First-principles data

## monoclinic Tl₂Ag₂CdF₆ (C2/m, No. 12)
DFT-r2SCAN results
calculated band gap: 2.88 eV

## orthorhombic Y₂Ru₂Al (Immm, No. 71)
DFT-r2SCAN results
elastic constant (C11): 145 GPa
elastic constant (C12): 122 GPa
elastic constant (C13): 75.7 GPa
elastic constant (C22): 193 GPa
elastic constant (C23): 77.7 GPa
elastic constant (C33): 154 GPa

## Mn(HF2)F3 (C2/c)
r2SCAN+U+rVV10 shifted to the HSE06 gap results
onset of direct absorption at 1 per μm: 3.50 eV
calculated onset above band gap: 0.35 eV
onset of direct absorption at 10 per μm: 5.33 eV
direct absorption at 589 nm: 0.00 per μm
efficiency of an ideal solar cell 0.5 μm thick by direct absorption: 1.1 %

## monoclinic Ca₂In₄Sn₃ (C2/m, No. 12)
DFT-r2SCAN results
formation energy: -0.29 eV/atom

## cubic Pd₁₂AgB₄ (Im-3, No. 204)
DFT-r2SCAN results
remark: metallic, and in good metals electrons carry most of the heat
bulk over shear modulus: 5.94
longitudinal sound speed: 4.43 km/s
transverse sound speed: 1.64 km/s
mean sound speed: 1.86 km/s
Debye temperature: 231 K
minimum lattice thermal conductivity: 0.74 W/(m K)

## monoclinic Pa₅PuN₆ (C2/m, No. 12)
DFT-r2SCAN results
magnetic moment: 0.39 μB/atom

## monoclinic Ba₂Pt₅B₄ (C2/m, No. 12)
DFT-r2SCAN results
states at the Fermi level per eV per atom of its element (Ba 5d): 0.18
states at the Fermi level per eV per atom of its element (Pt 5d): 0.17
states at the Fermi level per eV per atom of its element (B 2p): 0.18

## rhombohedral CsNbBr₃Cl₃ (R3m, No. 160)
r2SCAN+rVV10 results
electron density of states mass: 5.8 m_e
effective density of conduction states at 300 K: 3.5e+20 per cm³
distance to the next conduction band: 0.01 eV
hole mass: 2.0 m_e
hole density of states mass: 2.4 m_e
effective density of valence states at 300 K: 9.3e+19 per cm³

## VNiCuZn (P4mm)
DFT-r2SCAN results
resistivity times mean free path along worst axis: 12.6 ×10⁻¹⁶ Ω m²

## orthorhombic LaZn (Pnma, No. 62)
DFT-r2SCAN results
quadrupole coupling size (Zn): 12.6 MHz
highest NQR line (Zn): 3.77 MHz

## hexagonal VWCo₆ (P-6m2, No. 187)
DFT-r2SCAN results
elastic constant (C11): 472 GPa
elastic constant (C12): 183 GPa
elastic constant (C13): 129 GPa
elastic constant (C33): 498 GPa
elastic constant (C44): 121 GPa

## triclinic C₂H₄Cl₂Pt (P-1, No. 2)
r2SCAN with spin–orbit coupling results
valence spin splitting: 0.00 meV
valence spin splitting coefficient α: 0.00 eV Å
conduction spin splitting: 0.00 meV
conduction spin splitting coefficient α: 0.00 eV Å

## tetragonal SrCu₂Ga₂ (I4/mmm, No. 139)
DFT-r2SCAN results
nearest neighbours (Cu–Ga): 2.50 Å
nearest neighbours (Sr–Cu): 3.26 Å

## monoclinic C₁₀H₁₀Cl₂N₂ (C2/c, No. 15)
DFT-HSE06 results
calculated band gap: 2.96 eV

## SrSnO3 (C2/c), 119Sn Mössbauer spectrum
DFT-r2SCAN results
mean isomer shift against CaSnO3 or SnO2: 0.29 mm/s

## monoclinic MgInSi (P2₁/m, No. 11)
DFT-r2SCAN results
absorption of a small sphere in water (400 to 700 nm): 12 μm²/μm³
absorption of a small sphere in water (700 to 1350 nm): 4.3 μm²/μm³